Calculated properties

HSE06 predicts that an iron dopant on an indium site (Fe$_\text{In}$) in bixbyite In$_2$O$_3$ (on In bonded to 6 O at 2.19 Å on average, magnetization 4 μB per cell at charge +1 and 5 μB per cell at charge 0) (remark: such energies were too low in their lab check) has a photon energy of vertical emission on electron capture at charge +1, if radiative of 0.78 eV.

HSE06 (partly with r2SCAN force constants) + T-matrix and Boltzmann transport predicts that a nickel interstitial (Ni$_\text{i}$) in zinc-blende GeSi (ordered structure, neutral charge state, defect concentration 1×10²⁰ cm⁻³) (remark: the same calculation in r2SCAN missed its lab check; the real, disordered material conducts heat much less well; rough, as an atom is too loosely held to be harmonic) has a mean phonon-defect scattering rate at 0.5 THz (force-constant perturbation only) of 0.0024 ns⁻¹, a mean phonon-defect scattering rate at 1 THz (force-constant perturbation only) of 0.043 ns⁻¹, a mean phonon-defect scattering rate at 1.5 THz (force-constant perturbation only) of 0.27 ns⁻¹, a mean phonon-defect scattering rate at 2 THz (force-constant perturbation only) of 1.6 ns⁻¹, a mean phonon-defect scattering rate at 3 THz (force-constant perturbation only) of 36 ns⁻¹ and a mean phonon-defect scattering rate at 4 THz (force-constant perturbation only) of 48 ns⁻¹.

r2SCAN+rVV10//rev-vdW-DF2 gives the Si$_2$H$_6$ adsorbate on a C54-type TiSi$_2$(111) slab with Si termination and 4.4 preadsorbed CH$_3$CH(CH$_3$)O per nm² (supercell area of 1.36 nm²) (remark: the same calculation in rev-vdW-DF2 missed its lab check on clean surfaces; the surface itself rearranges; the layer rearranges into a lower form than its reference; an adsorbed state may be short-lived; the search may have missed a lower arrangement of the layer) an adsorbate binding energy (negative = attractive) of -0.23 eV.

LAK ΔSCF on r2SCAN geometries predicts that an O atom (of a hydroxyl; neighbours In at 2.19 Å (which has 6 O), In at 2.23 Å (6 O), In at 2.40 Å (5 O); H at 0.980 Å; 0.98 Å from the defect) at interstitial H (charge +1; as a hydroxyl; nearest metals In at 2.6 Å, In at 2.6 Å, In at 2.9 Å, In at 3.2 Å and Ga at 3.4 Å) in indium gallium oxide (amorphous, 2 In per 1 Ga) (remark: a learned potential made the glass; without the cell's charged background, about 0.2 eV higher per unit of positive charge) has an O 1s XPS binding energy shift vs. the mean over O atoms in the defect-free film of 1.81 eV.

a collision-limit estimate on CCSD(T)//PBE0-D3(BJ) gives the gas-phase reaction WF5(NHtBu) → WF5 + NHtBu (remark: not checked against measurements) a log₁₀ of the upper-bound high-pressure-limit rate coefficient in s⁻¹ at 200 °C of -15.6, a log₁₀ of the upper-bound high-pressure-limit rate coefficient in s⁻¹ at 300 °C of -9.2 and a log₁₀ of the upper-bound high-pressure-limit rate coefficient in s⁻¹ at 400 °C of -4.8.

LDA gives antipolar Pbca-ZrO$_2$ with 6.25% of the host cations replaced by indium and 6.25% by niobium (fully relaxed, single Zr$_{28}$In$_2$Nb$_2$O$_{64}$ SQS) (remark: not checked against measurements) an energy referenced to the polar Pca21 structure of -11.2 meV per formula unit.

scalar-relativistic Hartree-Fock predicts that the magnesium–tantalum neutral-atom pair in isolation (zero of energy at infinitely separated atoms, lowest electronic state obtained) (remark: not checked against measurements; lacks spin-orbit coupling, which matters here) has an interatomic potential at 1.5 Å of 16.84 eV, an interatomic potential at 1.6 Å of 12.20 eV, an interatomic potential at 1.8 Å of 6.474 eV, an interatomic potential at 2 Å of 3.409 eV, an interatomic potential at 2.2 Å of 1.630 eV and an interatomic potential at 2.4 Å of 0.708 eV.

transition-state theory on r2SCAN+rVV10 gives the reaction C2H5O* + H2O → EtOH + OH* at a full inhibitor layer of ethanol (bound by EtOH + OH* → C2H5O* + H2O; 5.4 per nm²) on a-Al$_2$O$_3$ with a surface OH coverage of 7.2 per nm² (cell footprint 1.11 nm², gas pressure set to 10 Pa) (remark: this method missed its lab check on layers' densities and losses; one patch of a glass that a learned potential made; the loss may only thin the layer; the reference surface relaxed to a lower form; the slab has a lower form) a log10 of the net rate per site in s⁻¹ at 150 °C, ignoring competing reactions of 1.3, a log10 of the net rate per site in s⁻¹ at 250 °C, ignoring competing reactions of 1.2, a log10 of the net rate per site in s⁻¹ at 350 °C, ignoring competing reactions of 1.1 and a log10 of the net rate per site in s⁻¹ at 450 °C, ignoring competing reactions of 1.1.

ωB97M-V//ωB97X-D3(BJ) predicts that gas-phase cleavage of SnF$_2$(NH$_2$)$_2$⁺ into SnF$_2$(NH$_2$) and NH$_2$ with charge retention on NH$_2$ (remark: not checked against measurements) has a ΔE of dissociation at 0 K of 4.51 eV.

PBE0-D3(BJ) gives the gas-phase reaction Ti(OMe)4 + H2S → Ti(OMe)3(SH) + MeOH (remark: not checked against measurements; the saddle lies below the separated products; the barrier from the reactants' complex may be much higher) an apparent enthalpy barrier of the single step at 298 K, relative to infinitely separated reactants of 17.8 kJ/mol and an entropy change from separated reactants to the transition state of one step (298 K, 1 bar) of -164 J/(mol K).

r2SCAN+rVV10 gives the initially bare rutile TiO$_2$(110) surface at HBr coverage of 1.7 nm⁻² (1.15 nm² supercell) (remark: from a provisional projection; sensitive to the slab's thickness) a mean ICOHP per Br–Ti bond, added Br with 1 Ti neighbours of -3.82 eV and an ICOBI bond index of the Br–Ti bonds, averaged over added Br with Ti coordination number 1 of 0.88.

rev-vdW-DF2 predicts that an ordered monolayer of the silanetriol C18H40O3Si (O-H* + R-Si(OH)3 → O-Si(OH)2R* + H2O, R = octadecyl) on 4H-SiC(0001), with one OH on each top Si atom (remark: not checked against measurements; on the hexagonally stacked one of this polytype's two terraces; the silanes aren't cross-linked; a small difference, which magnifies errors; at one density or more, a proton has passed between the heads, so the equation gives their average form) has a ΔE$_{rxn}$ per additional molecule for a coverage change from 3.49 to 4.07 nm⁻² (exothermic if negative) of -2.0 eV.

HSE06 on r2SCAN geometries predicts that an In atom (bonded to 5 O; 3.56 Å from the defect) at an O vacancy (charge +2; the missing O was bonded to 1 In, 1 Ga and 2 Zn; nearest metals Zn at 2.0 Å, Zn at 2.3 Å, In at 2.6 Å, Ga at 2.6 Å and In at 3.3 Å) in amorphous indium gallium zinc oxide with an atomic ratio of In:Ga:Zn = 3:1:2 (remark: such values missed their lab check, which had only other elements; a learned potential made the glass) has a ¹¹⁵In NQCC (C_Q) of 208 MHz.

B2GP-PLYP-D3(BJ)//ωB97X-D3(BJ) gives gaseous MoO2Cl (name: chlorodioxomolybdenum) (remark: not checked against measurements; a ground state's spin is unsure) an adiabatic electron affinity of 2.28 eV.

r2SCAN gives a Zn atom (bonded to 4 O and 1 H; to 5 O without the defect; 1.87 Å from the defect) at an O vacancy holding one H (charge -1; as H on metal; the missing O was bonded to 3 In and 1 Zn; nearest metals In at 1.7 Å, In at 2.0 Å, In at 2.3 Å, In at 3.5 Å and In at 3.9 Å) in amorphous In-Ga-Zn oxide (In:Ga:Zn = 10:1:1) (remark: such values missed their lab check; a learned potential made the glass; it may ionize in a larger cell; metals trap two of the electrons, and in HSE06 such forms are almost never as stable as charge +1) a ⁶⁷Zn NQCC (C_Q) of 12.3 MHz and a η (EFG) of 0.69.

RPBE//rev-vdW-DF2 gives CH$_3$C adlayer on the Al/Ir-terminated IrAl(110) surface (supercell area of 1.02 nm²) (remark: not checked against measurements) a mean reaction energy per adsorbate for forming the adlayer from CH$_4$(g) and H$_2$(g), at 1.0 nm⁻² of 2.22 eV, a mean reaction energy per adsorbate for forming the adlayer from CH$_4$(g) and H$_2$(g), at 2.0 nm⁻² of 2.30 eV, a mean reaction energy per adsorbate for forming the adlayer from CH$_4$(g) and H$_2$(g), at 2.9 nm⁻² of 2.40 eV, a mean reaction energy per adsorbate for forming the adlayer from CH$_4$(g) and H$_2$(g), at 4.9 nm⁻² of 2.77 eV, a mean reaction energy per adsorbate for forming the adlayer from CH$_4$(g) and H$_2$(g), at 5.9 nm⁻² of 2.87 eV and a mean reaction energy per adsorbate for forming the adlayer from CH$_4$(g) and H$_2$(g), at 7.8 nm⁻² of 3.02 eV.